Cu3TlTe2 (C2/m); DFT-r2SCAN; heat of formation: -0.14 eV/atom; vs observed: Cu3TlTe2 (phase not stated): formation enthalpy -115.2 kJ/mol, or -0.199 eV/atom (298 K, EMF)
EuIr4B4 (P42/n); DFT-PBE; heat of formation: -0.52 eV/atom
MnRbCl4 (R-3); r²SCAN+U; heat of formation: -1.62 eV/atom
Al2SrSiN4 (Pc); DFT-r2SCAN; heat of formation: -1.24 eV/atom
K2FeO4 (Pnma); r²SCAN+U; heat of formation: -1.40 eV/atom; vs observed: formation enthalpy -1027 kJ/mol, or -1.521 eV/atom
Ta2HfB7 (Pmmm), spin polarization neglected; DFT-r2SCAN; heat of formation: -0.62 eV/atom
Fe2PbF6 (Fddd); PBE+U; heat of formation: -2.60 eV/atom
AlKSiO4 (I-4); DFT-r2SCAN; heat of formation: -3.00 eV/atom; vs observed: AlKSiO4 (kaliophilite): formation enthalpy -2050 kJ/mol (single crystal, 298 K)
NbTa2N3 (P-62m); DFT-r2SCAN; heat of formation: -1.36 eV/atom
AgRbS (P4/nmm); DFT-r2SCAN; heat of formation: -0.74 eV/atom
SbPS2 (C2/c); r²SCAN+D4; heat of formation: -0.19 eV/atom
Ga2PtLi (Fm-3m); DFT-r2SCAN; heat of formation: -0.65 eV/atom
BiY2O2 (I4/mmm); DFT-r2SCAN; heat of formation: -2.94 eV/atom
Os3W5B2C5 (R3m), spin polarization neglected; DFT-r2SCAN; heat of formation: -0.11 eV/atom
Re2VB (Cmcm); DFT-r2SCAN; heat of formation: -0.41 eV/atom
Ac3SnSe3 (C2); r²SCAN+rVV10; heat of formation: -1.96 eV/atom